Simulation summary

The complex formed by substitutional boron and substitutional zinc in diamond cubic Si (charge 0, spin 1/2, about Cs symmetry, nucleus: Si with 4 Si at 2.35 to 2.36 Å, 3.79 Å from the atom with the most spin, mean of 2 alike) was studied in PBEsol on HSE06 geometries (remark: the ground state is unsure; probably depends on the cell's size), where its spin density integrated over the atom's Voronoi cell equals 0.014 electrons.